Simulation summary

[r²SCAN+rVV10] α-cristobalite SiO2(101) surface with 4.9 single silanol groups/nm², reaction O-AlH2(NMe3)* + H2O → O-AlH(OH)(NMe3)* + H2 (co-reactant's ligand exchange; following O-H* + AlH3(NMe3) → O-AlH2(NMe3)* + H2; the grafted Al is bonded to one O of the surface), computational cell spanning 1.63 nm^2: saddle-point distance R(Al···O) of the bond formed in the reaction = 1.89 angstrom, saddle-point distance R(H···O) of the bond formed in the reaction = 1.45 angstrom, H–H separation in the transition state (bond formed in the reaction) = 1.04 angstrom, interatomic O-H distance at the TS for the shorter of two bonds that break = 1.05 angstrom, transition-state O-H bond length, longer of the two bonds broken = 1.19 angstrom, saddle-point distance R(Al···H) of the bond broken in the reaction = 1.81 angstrom
[r²SCAN+rVV10] bare (1-102) surface of α-Al2O3, etch step (*Cl)2(*O)2AlCl → the surface without it + AlCl3(g) (AlCl3 leaving; once the site has reacted with 3 HCl), lateral cell size: 1.22 nm² (remark: the saddle covers only part of the step): Al-O bond length at the saddle point, shorter of two broken bonds = 1.74 angstrom, transition-state Al-O bond length, longer of the two bonds broken = 3.00 angstrom, Cl-Al bond length at the saddle point, shorter of two broken bonds = 2.41 angstrom, transition-state Cl-Al bond length, longer of the two bonds broken = 3.16 angstrom